Relaxed structures from a DFT study of Au on Ge's site at the perfect screw dislocation in Ge (Fd-3m)

They can include metastable forms and reference structures, such as a clean host or a free molecule. Learned potentials proposed many of the starting structures, and made any amorphous part.

The defect in the dipole's cell (AuGe575, charge +1), relaxed in r2SCAN:
576
Lattice="21.2816 -19.7002 2.0054 20.7081 19.7002 -2.014 0 0 16.0607" pbc="T T T"
Ge 30.176 10.249 -0.994
Ge 27.841 9.479 -0.764
Ge 13.864 6.904 -0.667
Ge 13.869 9.365 -0.734
Ge 25.526 6.195 -0.559
Ge 16.188 10.203 -0.588
Ge 23.176 10.285 -0.565
Ge 25.486 13.589 -0.602
Ge 18.556 6.138 -0.493
Ge 20.87 6.982 -0.48
Ge 20.858 9.442 -0.524
Ge 16.184 12.664 -0.55
Ge 23.166 12.747 -0.511
Ge 18.498 13.507 -0.471
Ge 18.589 3.679 -0.347
Ge 18.47 15.966 -0.325
Ge 20.776 16.824 -0.307
Ge 14.19 -0.473 0.045
Ge 16.448 0.379 -0.037
Ge 40.793 0.399 0.022
Ge 20.714 19.28 -0.044
Ge 5.835 0.471 0.088
Ge 30.075 0.525 0.306
Ge 14.116 -2.938 0.373
Ge 5.713 2.92 0.373
Ge 36.068 3.617 0.417
Ge 28 -2.812 0.461
Ge 33.756 2.745 0.548
Ge 8.045 3.672 0.626
Ge 11.836 -3.875 0.669
Ge 8.043 6.151 0.725
Ge 30.437 -7.007 0.843
Ge 11.827 -6.296 0.752
Ge 31.357 6.962 0.893
Ge 10.356 9.422 0.992
Ge 31.361 9.427 0.963
Ge 9.473 -6.988 1.091
Ge 10.358 6.953 1.081
Ge 32.775 -6.28 1.171
Ge 29.007 6.264 1.227
Ge 12.691 10.195 1.232
Ge 32.64 -3.854 1.329
Ge 29.001 3.837 1.311
Ge 26.679 10.289 1.293
Ge 7.061 -2.776 1.443
Ge 12.752 2.8 1.397
Ge 15.051 6.109 1.389
Ge 17.362 9.402 1.437
Ge 24.351 9.472 1.425
Ge 26.674 12.758 1.353
Ge 15.011 13.483 1.445
Ge 15.07 3.645 1.544
Ge 22.045 6.168 1.535
Ge 17.371 6.942 1.487
Ge 24.361 7.011 1.46
Ge 19.679 10.243 1.482
Ge 19.667 12.703 1.53
Ge 21.98 13.546 1.521
Ge 4.745 -3.642 1.568
Ge 34.978 -2.971 1.646
Ge 26.714 2.918 1.589
Ge 10.752 -0.567 1.674
Ge 19.766 2.858 1.696
Ge 22.072 3.707 1.675
Ge 21.944 16.004 1.67
Ge 34.921 -0.517 1.943
Ge 26.643 0.457 1.912
Ge 17.544 -0.452 2.031
Ge 24.386 -0.398 1.985
Ge 2.289 0.442 1.993
Ge 12.969 0.37 1.96
Ge 19.845 0.403 1.978
Ge 37.258 0.352 2.021
Ge 6.97 -0.341 2.117
Ge 20.033 -16.844 2.288
Ge 22.341 -15.986 2.302
Ge 22.246 -3.698 2.291
Ge 17.599 -2.91 2.274
Ge 24.556 -2.844 2.328
Ge 22.32 -13.526 2.436
Ge 19.957 -7 2.434
Ge 22.273 -6.155 2.438
Ge 15.29 -3.754 2.382
Ge 37.241 2.808 2.376
Ge 4.546 3.747 2.386
Ge 17.656 -12.768 2.483
Ge 24.636 -12.683 2.507
Ge 17.649 -10.304 2.532
Ge 24.636 -10.22 2.536
Ge 19.967 -9.461 2.483
Ge 15.302 -6.213 2.525
Ge 29.342 -3.569 2.471
Ge 15.336 -13.612 2.581
Ge 26.96 -6.909 2.587
Ge 10.623 -2.893 2.616
Ge 12.987 -9.5 2.743
Ge 26.954 -9.37 2.667
Ge 12.989 -7.048 2.746
Ge 32.554 3.63 2.685
Ge 29.287 -6.053 2.755
Ge 9.199 3.008 2.759
Ge 32.552 6.103 2.823
Ge 30.145 0.55 2.982
Ge 9.1 0.599 3.046
Ge 30.178 10.262 3.027
Ge 33.977 -7.048 3.221
Ge 8.299 -6.131 3.169
Ge 30.212 2.978 3.236
Ge 11.548 6.117 3.158
Ge 8.313 -3.656 3.286
Ge 11.551 3.644 3.308
Ge 27.852 7.012 3.295
Ge 13.864 9.401 3.286
Ge 27.848 9.475 3.278
Au 31.608 -2.89 3.367
Ge 13.871 6.933 3.355
Ge 16.189 10.216 3.428
Ge 23.172 10.277 3.448
Ge 25.482 13.578 3.4
Ge 18.548 6.131 3.518
Ge 25.529 6.199 3.464
Ge 20.865 6.976 3.531
Ge 20.854 9.436 3.487
Ge 16.181 12.676 3.465
Ge 23.163 12.739 3.499
Ge 18.495 13.517 3.547
Ge 36.268 -3.757 3.605
Ge 3.539 -2.836 3.635
Ge 16.265 2.819 3.61
Ge 25.551 3.741 3.593
Ge 38.579 -2.909 3.699
Ge 23.245 2.892 3.704
Ge 18.578 3.67 3.663
Ge 18.462 15.977 3.693
Ge 20.769 16.828 3.713
Ge 27.985 -0.342 3.854
Ge 38.528 -0.451 3.958
Ge 3.376 -0.391 3.99
Ge 21.015 -0.42 4.014
Ge 16.309 0.371 3.984
Ge 23.3 0.437 3.984
Ge 40.832 0.404 4
Ge 20.691 19.283 3.999
Ge 13.988 -0.488 4.094
Ge 33.882 0.33 4.083
Ge 5.635 0.461 4.068
Ge 23.523 -16.804 4.28
Ge 18.85 -16.037 4.329
Ge 18.772 -3.73 4.296
Ge 21.081 -2.875 4.269
Ge 18.794 -6.188 4.436
Ge 25.803 -3.641 4.379
Ge 14.112 -2.938 4.386
Ge 28.157 -2.784 4.447
Ge 5.712 2.926 4.389
Ge 36.057 3.633 4.448
Ge 18.829 -13.573 4.469
Ge 25.813 -13.493 4.516
Ge 21.147 -12.723 4.453
Ge 21.143 -10.26 4.492
Ge 23.463 -9.415 4.528
Ge 16.479 -7.029 4.519
Ge 23.46 -6.953 4.468
Ge 31.687 -0.646 4.531
Ge 14.169 -12.79 4.637
Ge 16.482 -9.49 4.556
Ge 25.783 -6.104 4.557
Ge 11.778 -3.688 4.645
Ge 33.736 2.781 4.611
Ge 28.135 -12.669 4.686
Ge 14.167 -10.332 4.701
Ge 28.14 -10.205 4.692
Ge 7.991 3.866 4.678
Ge 30.472 -6.919 4.833
Ge 11.782 -6.169 4.753
Ge 8.002 6.289 4.752
Ge 30.467 -9.398 4.934
Ge 31.363 6.946 4.897
Ge 31.359 9.415 4.971
Ge 10.363 9.454 4.997
Ge 9.467 -6.969 5.116
Ge 10.355 6.985 5.081
Ge 32.815 -6.166 5.167
Ge 12.685 10.249 5.248
Ge 32.955 -3.705 5.313
Ge 29.049 6.143 5.253
Ge 26.661 10.312 5.304
Ge 7.07 -2.816 5.422
Ge 12.762 2.76 5.443
Ge 29.058 3.661 5.363
Ge 15.05 6.092 5.399
Ge 17.362 9.4 5.449
Ge 24.345 9.472 5.441
Ge 26.656 12.77 5.371
Ge 22.037 6.172 5.548
Ge 17.37 6.936 5.502
Ge 24.352 7.011 5.475
Ge 19.681 10.242 5.496
Ge 19.672 12.704 5.541
Ge 15.015 13.495 5.468
Ge 21.988 13.55 5.533
Ge 4.751 -3.661 5.568
Ge 26.724 2.916 5.604
Ge 15.079 3.622 5.562
Ge 35.218 -2.902 5.67
Ge 9.067 0.554 5.688
Ge 19.758 2.859 5.706
Ge 22.065 3.712 5.685
Ge 21.955 16.011 5.68
Ge 26.853 0.466 5.89
Ge 17.54 -0.456 5.993
Ge 6.853 -0.387 5.981
Ge 24.532 -0.389 5.994
Ge 35.206 -0.441 5.966
Ge 19.823 0.403 5.962
Ge 37.458 0.402 6.032
Ge 12.85 0.325 6.124
Ge 2.284 0.438 6.061
Ge 20.047 -16.841 6.294
Ge 22.353 -15.991 6.31
Ge 22.276 -3.687 6.3
Ge 17.591 -2.911 6.278
Ge 24.6 -2.836 6.339
Ge 22.33 -13.53 6.447
Ge 15.285 -3.759 6.398
Ge 37.291 2.84 6.381
Ge 4.541 3.743 6.399
Ge 17.657 -12.759 6.502
Ge 24.645 -12.686 6.521
Ge 17.653 -10.296 6.549
Ge 24.64 -10.227 6.55
Ge 19.972 -9.453 6.5
Ge 19.966 -6.992 6.452
Ge 15.302 -6.218 6.53
Ge 22.285 -6.146 6.454
Ge 15.337 -13.601 6.609
Ge 26.963 -6.939 6.605
Ge 29.317 -3.642 6.626
Ge 9.198 2.88 6.624
Ge 12.981 -9.498 6.727
Ge 26.965 -9.406 6.679
Ge 12.98 -7.037 6.709
Ge 32.512 3.634 6.738
Ge 29.287 -6.112 6.79
Ge 10.622 -3.021 6.777
Ge 32.529 6.111 6.848
Ge 30.175 10.25 7.035
Ge 10.72 -0.61 7.06
Ge 31.746 -0.583 7.105
Ge 8.277 -6.128 7.193
Ge 31.665 -3.005 7.248
Ge 11.526 6.118 7.159
Ge 33.963 -6.974 7.254
Ge 8.271 -3.657 7.335
Ge 11.509 3.641 7.285
Ge 13.862 6.915 7.35
Ge 27.84 7.026 7.258
Ge 13.864 9.381 7.277
Ge 27.84 9.478 7.261
Ge 30.204 2.874 7.406
Ge 16.185 10.207 7.439
Ge 25.485 13.589 7.428
Ge 18.556 6.139 7.535
Ge 25.528 6.193 7.469
Ge 20.87 6.982 7.549
Ge 20.857 9.443 7.506
Ge 23.175 10.286 7.465
Ge 16.184 12.668 7.48
Ge 23.164 12.748 7.519
Ge 3.561 -2.84 7.641
Ge 16.283 2.824 7.633
Ge 25.545 3.734 7.608
Ge 18.499 13.51 7.559
Ge 36.327 -3.754 7.666
Ge 38.614 -2.9 7.749
Ge 23.237 2.891 7.708
Ge 18.589 3.679 7.682
Ge 18.493 15.968 7.721
Ge 20.791 16.825 7.733
Ge 33.89 0.339 7.944
Ge 23.29 0.432 7.946
Ge 3.515 -0.392 8.012
Ge 20.988 -0.421 7.998
Ge 27.867 -0.384 8.03
Ge 38.538 -0.447 8.028
Ge 16.448 0.377 7.989
Ge 40.817 0.412 8.047
Ge 20.719 19.28 7.989
Ge 14.189 -0.474 8.073
Ge 5.834 0.471 8.117
Ge 23.515 -16.804 8.306
Ge 18.883 -16.008 8.339
Ge 18.769 -3.724 8.302
Ge 21.079 -2.875 8.27
Ge 18.786 -6.184 8.449
Ge 25.771 -3.659 8.413
Ge 14.114 -2.939 8.401
Ge 30.065 0.568 8.403
Ge 5.712 2.92 8.402
Ge 36.084 3.636 8.45
Ge 18.849 -13.554 8.481
Ge 25.811 -13.499 8.54
Ge 21.161 -12.713 8.463
Ge 21.15 -10.255 8.505
Ge 23.467 -9.415 8.541
Ge 16.47 -7.027 8.534
Ge 23.46 -6.956 8.485
Ge 28.095 -2.816 8.541
Ge 16.476 -9.488 8.572
Ge 25.781 -6.12 8.572
Ge 33.773 2.771 8.589
Ge 14.152 -12.776 8.657
Ge 14.15 -10.306 8.714
Ge 28.128 -10.207 8.74
Ge 11.834 -3.875 8.697
Ge 8.044 3.671 8.655
Ge 28.123 -12.661 8.753
Ge 11.826 -6.296 8.781
Ge 8.043 6.15 8.753
Ge 30.467 -6.961 8.873
Ge 31.355 6.97 8.923
Ge 30.463 -9.43 8.961
Ge 10.357 9.419 9.02
Ge 31.361 9.432 8.991
Ge 9.472 -6.988 9.119
Ge 10.357 6.951 9.107
Ge 32.783 -6.165 9.244
Ge 28.992 3.864 9.345
Ge 29 6.283 9.257
Ge 12.695 10.184 9.251
Ge 26.679 10.288 9.321
Ge 32.79 -3.691 9.38
Ge 12.749 2.8 9.423
Ge 15.049 6.107 9.407
Ge 26.674 12.757 9.382
Ge 7.057 -2.777 9.474
Ge 17.368 6.94 9.515
Ge 24.361 7.011 9.487
Ge 17.359 9.402 9.465
Ge 24.351 9.471 9.454
Ge 19.676 10.243 9.513
Ge 15.01 13.479 9.478
Ge 4.741 -3.643 9.6
Ge 26.714 2.921 9.621
Ge 15.069 3.642 9.567
Ge 22.045 6.167 9.563
Ge 19.664 12.703 9.563
Ge 21.978 13.546 9.553
Ge 35.116 -2.934 9.652
Ge 10.75 -0.568 9.703
Ge 19.765 2.857 9.724
Ge 22.071 3.706 9.702
Ge 21.943 16.003 9.713
Ge 26.635 0.456 9.939
Ge 35.008 -0.485 9.964
Ge 24.378 -0.396 10.017
Ge 2.291 0.44 10.025
Ge 12.968 0.37 9.987
Ge 19.844 0.402 10.003
Ge 37.319 0.378 10.046
Ge 17.543 -0.451 10.057
Ge 6.966 -0.343 10.148
Ge 20.045 -16.834 10.316
Ge 22.349 -15.98 10.331
Ge 22.244 -3.698 10.315
Ge 17.598 -2.91 10.297
Ge 15.29 -3.753 10.408
Ge 24.549 -2.842 10.35
Ge 37.264 2.828 10.405
Ge 4.543 3.739 10.417
Ge 22.324 -13.522 10.465
Ge 17.663 -12.759 10.514
Ge 24.638 -12.682 10.537
Ge 19.97 -9.457 10.512
Ge 19.959 -6.997 10.463
Ge 22.274 -6.155 10.466
Ge 15.344 -13.599 10.614
Ge 17.653 -10.298 10.562
Ge 24.636 -10.222 10.566
Ge 26.958 -6.919 10.63
Ge 15.302 -6.212 10.553
Ge 10.623 -2.894 10.645
Ge 26.953 -9.377 10.702
Ge 29.315 -3.649 10.685
Ge 32.554 3.645 10.718
Ge 12.988 -9.497 10.773
Ge 12.989 -7.046 10.774
Ge 29.295 -6.123 10.818
Ge 9.196 3.004 10.788
Ge 32.549 6.114 10.852
Ge 30.085 0.611 11.015
Ge 9.097 0.595 11.076
Ge 30.178 10.265 11.057
Ge 33.983 -7.065 11.244
Ge 8.299 -6.132 11.198
Ge 11.545 6.11 11.186
Ge 8.312 -3.656 11.316
Ge 30.2 3.019 11.273
Ge 11.549 3.638 11.336
Ge 27.848 7.022 11.328
Ge 13.868 9.376 11.305
Ge 27.846 9.482 11.31
Ge 31.617 -2.89 11.39
Ge 13.873 6.914 11.378
Ge 25.483 13.576 11.431
Ge 18.547 6.129 11.547
Ge 25.526 6.203 11.493
Ge 20.854 9.434 11.517
Ge 16.185 10.208 11.46
Ge 23.172 10.275 11.477
Ge 16.176 12.67 11.499
Ge 23.163 12.736 11.53
Ge 16.262 2.821 11.637
Ge 25.544 3.745 11.621
Ge 20.864 6.973 11.559
Ge 18.489 13.513 11.581
Ge 36.283 -3.763 11.651
Ge 38.588 -2.913 11.744
Ge 3.539 -2.839 11.673
Ge 23.24 2.895 11.733
Ge 18.576 3.668 11.692
Ge 18.445 15.973 11.743
Ge 20.756 16.825 11.757
Ge 27.955 -0.338 11.9
Ge 38.541 -0.454 11.996
Ge 3.372 -0.394 12.025
Ge 21.005 -0.42 12.042
Ge 16.308 0.371 12.012
Ge 23.287 0.441 12.012
Ge 40.839 0.402 12.036
Ge 20.684 19.278 12.039
Ge 13.988 -0.487 12.123
Ge 33.963 0.369 12.082
Ge 5.631 0.456 12.101
Ge 23.521 -16.807 12.311
Ge 18.763 -3.729 12.321
Ge 21.066 -2.876 12.288
Ge 18.867 -16.024 12.359
Ge 25.737 -3.644 12.422
Ge 14.114 -2.937 12.415
Ge 31.747 -0.575 12.36
Ge 5.707 2.919 12.421
Ge 18.837 -13.564 12.499
Ge 25.806 -13.504 12.547
Ge 21.152 -12.719 12.483
Ge 21.143 -10.258 12.522
Ge 16.477 -7.027 12.548
Ge 23.453 -6.956 12.5
Ge 18.791 -6.188 12.464
Ge 28.05 -2.78 12.525
Ge 36.071 3.644 12.476
Ge 16.482 -9.488 12.586
Ge 23.461 -9.417 12.558
Ge 25.771 -6.111 12.591
Ge 33.753 2.799 12.629
Ge 14.17 -12.785 12.668
Ge 28.126 -12.689 12.716
Ge 14.167 -10.329 12.731
Ge 28.126 -10.232 12.725
Ge 11.78 -3.688 12.674
Ge 7.987 3.855 12.711
Ge 11.783 -6.168 12.783
Ge 7.995 6.273 12.784
Ge 30.459 -6.992 12.895
Ge 31.361 6.951 12.929
Ge 30.454 -9.452 12.976
Ge 10.357 9.417 13.037
Ge 31.359 9.418 13.002
Ge 9.467 -6.968 13.146
Ge 10.35 6.958 13.117
Ge 32.815 -6.311 13.23
Ge 32.821 -3.892 13.324
Ge 29.044 6.155 13.289
Ge 12.693 10.173 13.285
Ge 26.661 10.313 13.338
Ge 29.048 3.678 13.4
Ge 15.049 6.089 13.432
Ge 26.657 12.77 13.403
Ge 7.074 -2.819 13.454
Ge 12.762 2.759 13.474
Ge 17.37 6.932 13.532
Ge 24.351 7.011 13.506
Ge 17.362 9.395 13.481
Ge 24.345 9.471 13.472
Ge 19.681 10.239 13.526
Ge 14.999 13.474 13.504
Ge 4.755 -3.663 13.601
Ge 26.714 2.928 13.634
Ge 15.079 3.62 13.594
Ge 22.036 6.172 13.579
Ge 19.672 12.701 13.573
Ge 21.988 13.548 13.563
Ge 35.094 -2.949 13.654
Ge 9.067 0.55 13.72
Ge 19.756 2.859 13.736
Ge 22.062 3.713 13.716
Ge 21.956 16.009 13.713
Ge 26.824 0.482 13.924
Ge 17.537 -0.454 14.024
Ge 35.177 -0.485 13.995
Ge 6.853 -0.39 14.013
Ge 24.508 -0.385 14.025
Ge 19.82 0.403 13.994
Ge 2.279 0.433 14.097
Ge 37.434 0.37 14.061
Ge 12.851 0.323 14.155
Ge 20.048 -16.844 14.327
Ge 22.352 -15.995 14.343
Ge 22.233 -3.69 14.329
Ge 17.59 -2.91 14.308
Ge 15.284 -3.758 14.429
Ge 24.535 -2.835 14.364
Ge 37.276 2.817 14.41
Ge 4.535 3.734 14.431
Ge 22.327 -13.535 14.478
Ge 17.661 -12.755 14.532
Ge 19.97 -9.454 14.53
Ge 19.959 -6.994 14.482
Ge 22.274 -6.149 14.483
Ge 15.343 -13.595 14.64
Ge 24.64 -12.695 14.551
Ge 17.653 -10.295 14.58
Ge 24.63 -10.236 14.58
Ge 26.944 -6.958 14.634
Ge 15.302 -6.217 14.561
Ge 29.247 -3.665 14.645
Ge 26.954 -9.423 14.71
Ge 12.98 -7.035 14.74
Ge 9.198 2.875 14.658
Ge 12.982 -9.496 14.758
Ge 29.265 -6.14 14.825
Ge 10.626 -3.023 14.809
Ge 32.511 3.631 14.761
Ge 32.528 6.108 14.875
Ge 31.72 -0.655 15.003
Ge 10.722 -0.612 15.091
Ge 8.278 -6.128 15.225
Ge 31.598 -3.075 15.248
Ge 11.527 6.109 15.196
Ge 33.982 -7.082 15.278
Ge 11.51 3.635 15.322
Ge 27.841 7.026 15.296
Ge 8.275 -3.658 15.367
Ge 30.205 2.856 15.422
Ge 25.541 3.738 15.642
Ge 36.213 -3.77 15.682
Ge 3.562 -2.841 15.672
Ge 16.283 2.826 15.668
Ge 23.233 2.893 15.741
Ge 38.535 -2.916 15.784
Ge 33.837 0.301 15.948
Ge 3.517 -0.393 16.044
Ge 20.983 -0.419 16.033
Ge 27.846 -0.378 16.044
Ge 23.283 0.436 15.983
Ge 38.504 -0.462 16.069
Ge 23.509 -16.81 16.339
Ge 18.76 -3.724 16.339
Ge 21.067 -2.874 16.309
Ge 18.871 -16.024 16.37
Ge 25.704 -3.671 16.417
Ge 18.841 -13.566 16.512
Ge 21.154 -12.722 16.494
Ge 21.143 -10.264 16.535
Ge 23.445 -6.966 16.513
Ge 18.784 -6.185 16.48
Ge 25.802 -13.509 16.572
Ge 16.475 -9.49 16.603
Ge 23.459 -9.423 16.572
Ge 16.468 -7.029 16.566
Ge 25.762 -6.128 16.596
Ge 14.151 -12.778 16.687
Ge 14.149 -10.308 16.745
Ge 28.114 -12.678 16.784
Ge 28.113 -10.229 16.77
Ge 30.445 -9.464 16.992
